Computed values

* Mo3Si in Pm-3n, S bound to the Mo vacancy, 6 Mo and 3 Si around the sulfur atom: DFT (r2SCAN) nearest S–Mo separation 2.37 Å, nearest S–Si separation 2.39 Å, distance from S to the nearest ideal Mo lattice site (vacant) 0.69 Å
* (41-53) twin GB in TaN (WC prototype): r2SCAN + Landauer transport (remark: this method missed its lab check on pure metals' clean boundaries; a lower structure may exist; sensitive to the cell, as the crystal has few channels) resistance–area product (RA) 38.7 fΩ m², mean electron reflection probability 55.7 %, Landauer conductance per unit cross-sectional area 0.01438 ×10¹⁵ S/m²
* added helium atom in amorphous Ta36Si14N50, zero-point energy omitted, average of the model structures: RPBE on rescaled r2SCAN geometries (remark: not checked against measurements; a cell of the glass isn't fully settled; the glass itself settled at a site, which makes this unsure; a most stable site has a host atom moved to another place, and a lower one may have been missed; a learned potential made the glass) solution energy of helium at the most stable site per atom, w.r.t. He gas 0.85 eV
* the reaction (CH3)3CNH2* → CH3C(CH2)(CH3)NH2* + H* on Ru(0001) precovered with 4.9 C2H5 per nm², 1.02 nm² cell: harmonic transition-state theory on rev-vdW-DF2 (remark: this method missed its lab check on clean surfaces' barriers; the layer has a lower arrangement that the search missed; the layer rearranges into a higher form than its reference, and a lower one may exist; the search may have missed a lower arrangement of the layer; any barrier to entering the layer is left out; may be too fast, as any rise to the separated fragments isn't counted) log10 γ (reaction probability per gas-phase collision with the surface, no blocking by the layer, 300 °C) -6.8
* rhombohedral LaAlO3 in R-3c, F on O's site next to a vacancy of La, in its lowest form at each charge: hybrid DFT (HSE06) (remark: rough, as the host's stress is far from linear; not checked against measurements) shift per unit pressure of the (-1/-2) defect level measured from the valence band edge, E_T − E_V 0 meV/GPa, ∂(E_CBM − ε(-1/-2))/∂P -9 meV/GPa
* CH4 adsorption on fluorinated bixbyite Y2O3(111), F coverage 9.3 nm⁻², associative (non-dissociative) adsorption at 0.52 nm⁻²: r2SCAN+rVV10 (remark: one of several forms of this termination) net Bader charge of the adsorbate 0.01 e, VL shift upon adsorption -0.10 eV
* Si3N4 (amorphous, 4.3 NH2 + 4.3 NH per nm²), C atom (in a molecule with no bond to the surface; bonded to 3 C and Ru; one of 2 alike) of intact adsorbed Ru(EtCp)2, adsorption density 0.86 nm⁻²: r2SCAN ΔSCF on r2SCAN+rVV10 geometries (remark: not checked against measurements; one small patch, and a learned potential made the glass; the surface is metastable, as it has a lower form) core-level C 1s binding-energy shift (relative to C bonded to 3 C and Ru in gaseous Ru(EtCp)2) -0.96 eV, initial-state part of the C 1s shift (relative to C bonded to 3 C and Ru in gaseous Ru(EtCp)2) -0.19 eV, final-state (screening) part of the C 1s shift (relative to C bonded to 3 C and Ru in gaseous Ru(EtCp)2) -0.77 eV
* 3C-SiC in F-43m, B on Si's site, net spin 1 μB at charge 0 and 0 μB at charge -1: HSE06 + one-dimensional multiphonon theory (remark: such values missed their lab check badly, and real capture can be far faster) direct multiphonon-emission cross section for conduction-band electron capture at 300 K, q = 0 6.9e-17 cm², direct multiphonon-emission cross section for conduction-band electron capture at 150 K, q = 0 5.3e-17 cm², direct multiphonon-emission cross section for conduction-band electron capture at 450 K, q = 0 1e-16 cm², electron capture coefficient C_n at 300 K by direct multiphonon capture, initial charge state 0 1.4e-09 cm³/s, thermal activation energy of σ_n near 300 K, electron capture at q = 0 0.02 eV